{"formula": "monoclinic La2YRhO6", "sg": "No. 14", "xc": "r2SCAN", "La 5d electron count per atom (filled states)": 1.1, "centre of gravity of the occupied La 5d states with respect to the top of the valence band [eV]": -3.77, "La 4f electron count per atom (filled states)": 0.2, "centre of gravity of the occupied La 4f states with respect to the top of the valence band [eV]": -2.78, "Y 4d electron count per atom (filled states)": 1.2, "centre of gravity of the occupied Y 4d states with respect to the top of the valence band [eV]": -3.84}